DFT results

WC gives Co5Cu4 in I4/mmm a calculated bandgap energy of 0.00 eV.